Simulation summary

With transition-state theory on optB88-vdW//r²SCAN+rVV10 (no better than guessing on published processes), we obtain for the initial uptake of HfCl4 after the inhibitor acetylacetone (enol) (100 Pa; a full layer wherever it stays) on clean Co(0001) vs. amorphous SiO2 with 4.1 OH/nm² (precursor pressure of 10 Pa) (remark: r2SCAN+rVV10 missed its lab check on sticking probabilities; first steps on ideal surfaces, not a film's selectivity; one patch of a glass that a learned potential made; the limits are for a further step that takes 1 s or no time; the slab has a lower form; this approach missed its lab check on selectivity; uptake on Co(0001) is rough) a lower limit of the common logarithm of the Co(0001)-to-SiO2 uptake-rate ratio at 150 °C of -5.0, a lower limit of the common logarithm of the Co(0001)-to-SiO2 uptake-rate ratio at 250 °C of -7.2, a lower limit of the common logarithm of the Co(0001)-to-SiO2 uptake-rate ratio at 350 °C of -8.6, a log10(uptake rate on Co(0001) / uptake rate on SiO2) at 150 °C, upper limit of 0.0, a log10(uptake rate on Co(0001) / uptake rate on SiO2) at 250 °C, upper limit of 0.0 and a log10(uptake rate on Co(0001) / uptake rate on SiO2) at 350 °C, upper limit of 0.1.